Calculated properties

compound & system & functional & remark & result \\
\hline
gas-phase reaction AsH3 + NH3 → AsH2(NH2) + H2 & - & ωB97M-V//PBE0-D3(BJ) & not checked against measurements; the barrier from the reactants' complex may be much higher & one-step activation enthalpy at 298 K relative to the separated reactants 243.7 kJ/mol; single-step activation free energy from separated reactants at 298 K and 1 bar 284 kJ/mol; single-step activation free energy from separated reactants at 500 K and 1 bar 311 kJ/mol; single-step activation free energy from separated reactants at 700 K and 1 bar 337 kJ/mol \\
gas-phase reaction SnCl3(O2CH) → SnHCl3 + CO2 & - & PBE0-D3(BJ) & not checked against measurements & H$_{TS}$ − H$_{reactants}$ at 298 K, single step 160.1 kJ/mol; entropy change from reactants to transition state at 298 K and 1 bar, one step 0 J/(mol K) \\
gas-phase ligand exchange SiH3N(CH3)2 + SiH3N(CH3)2 → SiH2(N(CH3)2)2 + SiH4 & - & CCSD(T)//ωB97X-D3(BJ) & not checked against measurements & singlet TS enthalpy relative to isolated reactants (T = 298 K) 70.1 kJ/mol \\
the gas-phase reaction Zr(NEt2)4 + HF → ZrF(NEt2)3 + HNEt2 & - & PBE0-D3(BJ) & not checked against measurements; the reactants first form a complex; the barrier from the reactants' complex may be much higher & one-step activation enthalpy at 298 K relative to the separated reactants -46.8 kJ/mol; ΔS‡ (298 K, 1 bar), one step, relative to separated reactants -158 J/(mol K) \\
homogeneous gas reaction in which SiCl(CH$_3$)$_3$ and AlH$_3$ swap ligands to yield SiHCl(CH$_3$)$_2$ and AlH$_2$(CH$_3$) & - & PW6B95-D3(BJ)//ωB97X-D3(BJ) & not checked against measurements & singlet TS enthalpy relative to isolated reactants (T = 298 K) 81.4 kJ/mol \\
reaction WBr5(g) + SiH4(g) → W(SiH3)Br4(g) + HBr(g) & - & PBE0-D3(BJ)//ωB97X-D3(BJ) & not checked against measurements; a structure keeps a stray imaginary mode; strong spin-orbit coupling is left out & H(TS) − H(separated reactants) at 298 K on the doublet (S = 1/2) surface 81.3 kJ/mol \\
the gas-phase reaction WF6 + SiH(OSiH3)3 → WHF5 + SiF(OSiH3)3 & second reactant: a molecular model of a hydride; surface modeled: silica & PBE0-D3(BJ)//ωB97X-D3(BJ) & not checked against measurements & singlet TS enthalpy relative to isolated reactants (T = 298 K) 89.6 kJ/mol \\
gas-phase reaction SnMe(NMe2)3 + NH3 → SnMe(NH2)(NMe2)2 + HNMe2 & - & CCSD(T)//PBE0-D3(BJ) & not checked against measurements; the barrier from the reactants' complex may be much higher & one-step activation enthalpy at 298 K relative to the separated reactants 47.3 kJ/mol \\
gas-phase reaction HiPr-amd → CH3CH(CH3)NC(CH3)NC(CH3)CH3 + H2 & HiPr-amd: N,N'-diisopropylacetamidine & r2SCAN+rVV10//PBE0-D3(BJ) & the same calculation in ωB97M-V missed its lab check on main-group barriers & transition-state enthalpy relative to reactants at 298 K, one step 195.2 kJ/mol \\
formation of Al(CH$_2$)(CH$_3$)$_2$ and CH$_4$ from Al(CH$_3$)$_3$ and CH$_3$ via gas-phase abstraction & - & CCSD(T)//ωB97X-D3(BJ) & the same calculation in ωB97M-V missed its lab check on activation energies & H(TS) − H(separated reactants) at 298 K on the doublet (S = 1/2) surface 47.0 kJ/mol \\
the gas-phase reaction Ta(OMe)5 + NH3 → Ta(NH2)(OMe)4 + MeOH & - & r2SCAN-D4//PBE0-D3(BJ) & not checked against measurements; the saddle lies below the separated products; the barrier from the reactants' complex may be much higher & one-step activation enthalpy at 298 K relative to the separated reactants 6.1 kJ/mol \\
gas-phase reaction HfCl4 + cyclo[CH2SiH2CH2SiH2] → Hf(CH2SiH2CH2SiH2Cl)Cl3 & second reactant: a molecular model of a carbosilane ring of two Si; surface modeled: a low-k organosilicate & CCSD(T)//ωB97X-D3(BJ) & not checked against measurements; another of the model's groups binds in the highest saddle, which may lie too low; its basis overbinds saddles with such heavy atoms, so the barrier is probably too low & singlet TS enthalpy relative to isolated reactants (T = 298 K) 93.0 kJ/mol \\